Computed values

Within HSE06 on r2SCAN geometries, a Ga atom (neighbours O at 1.89, 1.90, 1.91, 1.92 and 1.99 Å; nearest metal Ga at 2.76 Å; 4.85 Å from the defect) at an O vacancy holding one H (charge 0; as H on metal; the missing O was bonded to 3 Ga; nearest metals Ga at 2.0 Å, Ga at 2.1 Å, Ga at 2.1 Å, Ga at 3.0 Å and Ga at 3.2 Å) in amorphous Ga$_2$O$_3$ (a-Ga$_2$O$_3$) (remark: not checked against measurements; a learned potential made the glass; this method's Ga and In couplings were 30 to 70% too small in two measured radicals; the isotropic part lacks core polarization; this form is never the stable one in HSE06) is found to have an isotropic ⁶⁹Ga hyperfine coupling of 42.6 MHz, a principal ⁶⁹Ga hyperfine value (smallest in size) of 36.7 MHz, a principal ⁶⁹Ga hyperfine value (middle in size) of 36.9 MHz and a principal ⁶⁹Ga hyperfine value (largest in size) of 54.4 MHz.